DFT results

Calculations on C16H10ZnN4O2 (P-1) with rVV10 yield a direction-averaged hole mass m_h (harmonic mean) of 2.590 m_0. With r2SCAN+D3(BJ), we obtain for C4H6AuF6N2P (Pa-3) (ε_[110] = -1%, uniaxial) (remark: doubtful) a direction-averaged hole mass m_h (harmonic mean) of 4.466 m_0. With DFT-PBEsol, we obtain for copper(I) phosphide (Cu3P) (Pm-3m) a direction-averaged hole mass m_h (harmonic mean) of 0.686 m_0. With DFT-r2SCAN, we obtain for C4H7BrINTe2 (Cc) (+2% uniaxial strain along [001]) a direction-averaged hole mass m_h (harmonic mean) of 2.273 m_0, a strain energy of 0.224 meV atom⁻¹ and an applied uniaxial stress (σ > 0 for tension) of 0.213 GPa. Calculations on ordered Sr2Li2As0.5P0.5Bi (P-6m2) with DFT-r2SCAN yield a direction-averaged hole mass m_h (harmonic mean) of 0.245 m_0. With DFT (LDA), we obtain for SnMg2F6 (P-62m) a direction-averaged hole mass m_h (harmonic mean) of 2.931 m_0. Calculations on CsGaSe3 (Cc) (+3% [100]/[010] shear strain) with AK13 yield a direction-averaged hole mass m_h (harmonic mean) of 3.326 m_0. With GLLB-SC, we obtain for Cs2LiNF6 (Fm-3m) (at 9 GPa) (remark: doubtful) a direction-averaged hole mass m_h (harmonic mean) of 1.713 m_0.